DFT results

Within r²SCAN, the recoil ejection of ZnCl from the surface of reconstructed amorphous InGaZnO4 with OH, plus 5.2 HCl per nm² (kick along the outward normal to the group ZnCl as a whole, which has 1 Zn-O and 2 Zn-Cl bonds to the surface and whose Zn lies 1.47 Å below the highest atom, 1.16 nm² cell at 0 K) (remark: a learned potential made the glass) is found to have a Zn–O internuclear separation for the bond holding it to the surface before the recoil is applied of 1.95 Å, a mean Zn–Cl anchoring bond length, pre-kick of 2.33 Å, a Zn-Cl bond distance internal to the group, pre-kick of 2.19 Å, a total Bader charge of the group before recoil of 0.55 e, a Bader charge on the kicked Zn atom before the kick of 1.19 e and a mean partial charge from Bader analysis on the chlorine attached to it before momentum transfer of -0.62 e.